Calculations on a neutral Ni vacancy (next to 2 Co, 4 Fe and 6 Ni) in Fe3Co2Pt3Ni4 [Pm] (24-atom cell, from the pure elements) with DFT (PBEsol) yield a ΔE$_f$ of 2.2 eV. With HSE06 hybrid DFT, we obtain for the (10-10) surface of La3Au2Ag3 [P-62m] (19.3 Å film) a calculated band gap of 0.0 eV. Calculations on the (001) surface of Fe2Al [I41/amd] (22.3 Å film) with HSE06 hybrid DFT (remark: doubtful: it includes the strain energy of another functional's geometry) yield an E$_{surf}$ of 1.9 J m⁻². Calculations on Sn$_4$NiLa$_2$ [Amm2, No. 38] with DFT (PBEsol) yield a volume of 25 Å³/atom. Calculations on Sb substituting for Nb in Li2NbO3 [C2/m] (1 in 6) with HSE06 hybrid DFT yield a ΔE$_{sub}$ of 5.1 eV. With PET-MAD-S 1.6 (machine-learned potential), we obtain for ordered Pb$_3$SnTe$_{2.5}$S$_{1.5}$ [Cm, No. 8] a volume of 32 Å³/atom. With r2SCAN meta-GGA, we obtain for the CoZrGe (100) surface [P4/nmm, No. 129] (9.5 Å thin film) an electron work function of 3.8 eV. Calculations on the (110) surface of MgZrNi2Bi2 [I-42d] (10.9 Å film) with DFT-LDA yield an electron work function of 4.2 eV. With DFT (PBEsol), we obtain for ordered Cd$_2$Si$_{0.5}$Ge$_{0.5}$Se$_4$ [Amm2, No. 38] a calculated band gap of 1.4 eV. With DFT (PBEsol), we obtain for the CoRh$_8$ (001) surface [I4/mmm, No. 139] (7.5 Å thin film) (remark: not the ground state) a ⟨d$_{NN}$⟩ of 2.565 angstrom, a vertical distance between the film's topmost and bottommost nuclei of 5.558 angstrom and a minimum interatomic distance of 2.521 angstrom. With vdW-DF-cx, we obtain for MnBa$_2$O$_4$ [I4/mmm, No. 139] (remark: not the ground state) an electronic DOS in a window of about ±0.2 eV centered on the Fermi energy of 0.192 states/eV per atom, an electron spin polarization in an energy window around E$_F$ of 99.88 % and a largest atomic spin magnetic moment of 2.580 Bohr magnetons. Calculations on Sc$_4$InTl$_3$O$_8$ [Pm, No. 6] with DFT (PBEsol) yield a volume of 17 Å³/atom. With BLYP+D3(BJ), we obtain for the AuSrBa$_4$ (010) surface [P2$_1$/m, No. 11] (4.2 Å thin film) (remark: doubtful: it includes the strain energy of another functional's geometry) an E$_{surf}$ of 0.6 J m⁻². With HSE06+D3(BJ), we obtain for AgC$_2$S$_2$O$_6$F$_6$ [P-1, No. 2] (remark: doubtful: it includes the strain energy of another functional's geometry) a heat of formation of -1.3 eV per atom. Calculations on Ni$_2$HfB$_2$ [I4/mmm, No. 139] with HSEsol yield an electronic DOS in a window of about ±0.2 eV centered on the Fermi energy of 0.353 states/eV per atom. Calculations on a slab cut parallel to the (001) plane of Co$_4$SrGe$_6$ (≈8-Å-thick layer with the outermost Ge substituted by Si, indices in the ordered crystal's lattice basis) with vdW-DF-cx yield a valence band maximum below the vacuum level of 4.4 eV. With SCAN, we obtain for substitutional C on the O site (C$_{\mathrm{O}}$) (site 1 of 3) in Cu$_3$Sr$_2$O$_5$ [Cmmm, No. 65] (20% C-doped) an electronic DOS in a window of about ±0.4 eV centered on the Fermi energy of 0.271 states/eV per atom. With r2SCAN meta-GGA, we obtain for CdHf$_5$Si$_4$ [Imma, No. 74] (far configuration) an electronic DOS in a window of about ±0.4 eV centered on the Fermi energy of 0.492 states/eV per atom and a defect pairing energy (negative when pairing is favourable) of 0.486 eV. With MACE-MPA-0 (machine-learned potential), we obtain for PbHgO$_3$ [R-3, No. 148] a volume of 15 Å³/atom. With DFT (PBEsol), we obtain for GaZn$_3$Pt$_4$Sr$_2$ [C222, No. 21] an electronic DOS in a window of about ±0.4 eV centered on the Fermi energy of 0.334 states/eV per atom. With PET-OMat-S (machine-learned potential), we obtain for the TiNi martensite (001) surface (9.3 Å thin film) an E$_{surf}$ of 1.6 J m⁻². With DFT (PBEsol), we obtain for Li substituting for Au in Pd2NiAu [P4/mmm] (1 in 8) an electronic DOS in a window of about ±0.4 eV centered on the Fermi energy of 1.128 states/eV per atom, a cell spin magnetic moment of 10.28 Bohr magnetons and a largest atomic spin magnetic moment of 0.861 Bohr magnetons. With LDA+U, we obtain for a neutral F-site vacancy (V$_{\mathrm{F}}$) (site 3 of 4) in TiInTlF$_6$ [Cm, No. 8] (36 atoms per supercell) a cell spin magnetic moment of 1 Bohr magnetons and a largest atomic spin magnetic moment of 0.886 Bohr magnetons. Calculations on a neutral Hf-site vacancy (V$_{\mathrm{Hf}}$) (site 3 of 3) in Ga$_2$Hf$_5$N$_3$ [R-3m, No. 166] (40 atoms per supercell) with r2SCAN+SOC yield an electronic DOS in a window of about ±0.4 eV centered on the Fermi energy of 0.322 states/eV per atom. Calculations on substitutional Li on the Ir site (Li$_{\mathrm{Ir}}$) in IrNb [P4/mmm, No. 123] (1 out of 16) with optB88-vdW (remark: doubtful: it includes the strain energy of another functional's geometry) yield a ΔE$_{sub}$ of 1.7 eV. Calculations on a neutral C vacancy (next to 6 Hf) in Hf3TiC2N2 [P4/mmm] (32-atom cell) with PBEsol+DMFT yield a largest long-lived d-shell local moment in the paramagnetic state of 0.134 Bohr magnetons and a largest instantaneous d-shell moment m$_{inst}$ of 1.487 Bohr magnetons. With r2SCAN+SOC, we obtain for Bi substituting for Sb in Y3Cu3Sb4 [I-43d] (1 in 16) (remark: doubtful: it includes the strain energy of another functional's geometry) a ΔE$_{sub}$ of 0.7 eV. Calculations on a neutral Ga-site vacancy (V$_{\mathrm{Ga}}$) (site 6 of 6) in Ga$_6$InP$_7$ [R3m, No. 160] (42 atoms per supercell) with HSE06 hybrid DFT (remark: doubtful: the moment doesn't fit the electron count, so bands are partly filled on this k-mesh) yield a calculated widest band gap in the vicinity of the Fermi level of 1.169 eV, a calculated E$_{gap}$ (HOMO-LUMO) of 0.000 eV, a cell spin magnetic moment of 2 Bohr magnetons and a largest atomic spin magnetic moment of 0.329 Bohr magnetons. With rSCAN, we obtain for the PdPtTe$_2$Se$_2$ (010) surface [P2$_1$/c, No. 14] (16.3 Å thin film) an electron work function of 5.1 eV. With PET-MAD-S 1.6 (machine-learned potential), we obtain for Ag$_2$Pt [P-3m1, No. 164] a volume of 16 Å³/atom. With DFT-LDA, we obtain for delta-MoN [P6$_3$mc, No. 186] an electronic DOS in a window of about ±0.4 eV centered on the Fermi energy of 0.393 states/eV per atom. Calculations on Hg substituting for Al (4-fold site) in Al4Hf2NbC6 [R-3m] (1 in 16) with HSE06 hybrid DFT yield an electronic DOS in a window of about ±0.4 eV centered on the Fermi energy of 0.157 states/eV per atom.